First-principles data

r2SCAN predicts that the (114) facet of Ni₁₂Fe₃Ge [No. 123] has a surface energy of 2.1 J/m².